DFT results

## Sc10C3O8 (R-3m), face: (1 0 13)
DFT (r2SCAN) results
percentage of total facet area from the {1 0 13} form in the equilibrium morphology: 31 %